Simulation summary

With HSE, we obtain for a neutral O vacancy (5-fold site) in strontium niobium oxide Sr6NbO8 (Fm-3m, No. 225) (30 atoms per supercell, pure elements as reference) (remark: doubtful: it includes the strain energy of another functional's geometry) an E_f of 6.16 eV.